DFT results

trigonal ordered Sc0.5Al0.5N (P-3m1, no. 164), Hf-for-Sc substitution (HfSc) (site 1 of 2), substituted fraction x = 1/12
functional: DFT-PBE
substitution energy: -0.01 eV